Simulation summary

r2SCAN meta-GGA gives CuCo3Pd2Se8 (R3m, no. 160) a V/N of 19 Å3/atom.